DFT results

## Ti at the Σ11 (113)[1-10] symmetric tilt grain boundary in fcc Cu, 1.18 solute atoms per nm²
r2SCAN results
remark: this method missed its lab check
lowest segregation energy E_seg,min with respect to the most stable solute site in bulk Cu (negative if bound): -0.17 eV